According to CCSD(T)//ωB97X-D3(BJ), the splitting of a free TiOBr$_2$ molecule into neutral TiBr$_2$ and O fragments (remark: not checked against measurements; some of this molecule's thresholds have a large triples correction) has a bond dissociation energy at 0 K of 6.82 eV.